Calculated properties

[r²SCAN] YCuAl in C2/m, at the lattice parameters of YCuZn: resistivity at 300 K = 31.5 μΩ cm
[r²SCAN] BaSrGa2Sn2 in P4mm: resistivity at 300 K = 60.2 μΩ cm
[r²SCAN] Pd2NiSi6 in P-3m1: resistivity at 300 K = 24.9 μΩ cm
[GGA-PBEsol] MgSc2Cd in Fm-3m, at the lattice parameters of MgSc2In: resistivity at 300 K = 41.0 μΩ cm
[GGA-PBEsol] NbCu2Zn3 in P4/mmm: resistivity at 300 K = 12.0 μΩ cm
[r²SCAN] TaNiSi in F-43m, 5 GPa (remark: doubtful): resistivity at 300 K = 71.3 μΩ cm
[r²SCAN] HfVInC in P-3m1: resistivity at 300 K = 48.0 μΩ cm
[GGA-PBEsol] Hf2ZrC2N in I4mm: resistivity at 300 K = 13.4 μΩ cm
[r²SCAN] Ti2Hf2CN3 in Imm2: resistivity at 300 K = 21.3 μΩ cm
[r²SCAN] MgAgCu2 in I-4m2: resistivity at 300 K = 3.8 μΩ cm
[r²SCAN] LaPtNi in Imma: resistivity at 300 K = 30.0 μΩ cm
[r²SCAN] MoCu4 in I4/m, on the lattice of MoNi4: resistivity at 300 K = 42.0 μΩ cm
[GGA-PBEsol] LaRu2Si2B in P4/mmm: resistivity at 300 K = 25.2 μΩ cm
[GGA-PBEsol] Zr2CO in R3m: resistivity at 300 K = 28.5 μΩ cm
[GGA-PBEsol] CaRhP in I41md: resistivity at 300 K = 70.9 μΩ cm
[r²SCAN] ZrRuCoP2 in I-4m2: resistivity at 300 K = 31.4 μΩ cm